Calculated properties

[PBE] inverse spinel Ga2MgO4 (space group Imma), +0.75% axial strain in the [001] direction (remark: doubtful: the differences between the cells may be largely numerical noise or rounding): CBM effective mass = 0.25 m₀
[PBEsol] AlGaP2 (space group P3m1): Hill-averaged shear modulus G_H = 47.74 GPa, E_VRH = 120.8 GPa, elastic stiffness constant C11 = 155.8 GPa, elastic stiffness constant C12 = 57.02 GPa, elastic stiffness constant C13 = 41.00 GPa
[GW (G0W0 from PBE)] SnC3 (space group P-4m2): calculated E_g (direct) = 1.207 eV
[PBE] Mg2SSe (space group P3m1) (remark: without LO-TO splitting): highest phonon wavenumber at q = 0 (without LO–TO splitting) = 323 cm^-1
[PBEsol] rutile MgF2 (space group P42/mnm), under biaxial strain of +1% in the (001) plane: strain component in the direction normal to (001) = -0.616 %
[PBE] MoWGeSi3 (space group P4mm), under biaxial strain of +2.4% in the (001) plane: cell volume per atom = 14.6 Å³ per atom
[PBE] PtZrS4, ultrathin sheet, uniaxial strain of +0.8% parallel to the shortest primitive vector: ionization potential (IP) = 6.07 eV
[HSE06] Al5GaN6 (space group R3): calculated E_g (direct) = 5.116 eV
[PBEsol] CrTe2, ultrathin sheet, +1.6% uniaxial strain along the shortest lattice vector, other dimensions fixed: density of states N(E) averaged over approximately E_F ± 0.2 eV = 0.630 states/eV per atom, electron spin polarization in an energy window around E_F = 70.62 %, largest local spin magnetic moment μ_spin = 2.470 Bohr magnetons, ΔE vs. the undeformed cell = 1.043 meV per atom, 2D uniaxial stress σ (positive in tension) = 0.754 N/m
[PBEsol] cubic perovskite AlLaO3, under biaxial strain of +0.8% in the (001) plane: calculated bandgap energy = 3.27 eV; vs measured: unstrained AlLaO3 (perovskite): band gap = 5.6 eV (d-state bandgap)
[PBEsol] GeSi3O8 (space group P321): crystal density = 2.414 g cm⁻³, mean NN distance = 1.640 Å, lattice parameter a = 5.082 Å, c = 17.52 Å
[rev-vdW-DF2] CdPbSe2 (space group Cm): enthalpy of formation = -0.40 eV/atom
[PBE] CoCuBaAs2 (space group I-4m2), under biaxial strain of -3% in the (001) plane: net magnetic moment μ = 0.15 μ_B/atom
[rev-vdW-DF2] GeC3 (space group P-4m2): enthalpy of formation = 0.87 eV/atom
[mBJ] Ti2ZrPb3O9 (space group Cmmm): calculated bandgap energy = 2.69 eV
[PBEsol] Co6ZrPtGe5 (space group P-6m2): enthalpy of formation = -0.31 eV/atom
[LDA] FeCoNi2B4 (space group Pm): lattice parameter a = 3.854 Å, b = 2.977 Å, c = 5.225 Å, crystal density = 7.628 g cm⁻³, mean NN distance = 1.931 Å, conventional unit-cell parameter β = 90.14 deg
[MEAM (force field)] Ni9FeMn2 (space group P4/mmm) (remark: without LO-TO splitting): highest phonon wavenumber at q = 0 (without LO–TO splitting) = 314 cm^-1
[revPBE] Zr4CuLiSb6 (space group I-42m), -3% axial strain in the [110] direction: calculated bandgap energy = 0.00 eV
[PBE] PtCrK4F12 (space group R-3m), under biaxial strain of +1% in the (0001) plane: strain component in the direction normal to (0001) = -0.908 %
[PBE] AlGaN2 (space group P3m1), +0.75% axial strain in the [0001] direction: CBM effective mass = 0.23 m₀
[PBEsol] CrTiSb2 (space group P-3m1): ⟨v_F⟩ = 2.315 10⁵ m/s, largest local spin magnetic moment μ_spin = 2.421 Bohr magnetons
[optB88-vdW] Zr2S3Se (space group P3m1), cell parameters taken from Mo2S3Se: density of states N(E) averaged over approximately E_F ± 0.2 eV = 0.502 states/eV per atom
[PBEsol] GeS, sheet, +0.5% biaxial strain in its plane: CBM depth below vacuum = 3.32 eV